Calculated properties

We ran r²SCAN+rVV10 on rev-vdW-DF2 geometries on an ordered monolayer of the thiol C10H5F17S (R-SH → RS* + H*, R = 1H,1H,2H,2H-perfluorodecyl, H* on a surface anion) on bare α-Al2O3(1-102) (remark: this kind of calculation missed its lab check) and found that its most favourable monolayer density in terms of energy per molecule (of 2.05, 2.74 and 3.08) is 2.05 molecules/nm².